First-principles data

Q: What does r2SCAN give for an In atom (bonded to 5 O; 2.97 Å from the defect) at interstitial H (charge +1; as a hydroxyl; nearest metals Zn at 2.4 Å, Zn at 2.5 Å, In at 2.6 Å, Ga at 2.9 Å and In at 3.0 Å) in amorphous InGaZnO4 quenched at 3 K/ps (remark: such values missed their lab check, which had only other elements; a learned potential made the glass; includes a lasting rearrangement of the glass)?
A: The C_Q(¹¹⁵In) is 201 MHz and the asymmetry ηQ of the quadrupole coupling tensor is 0.71.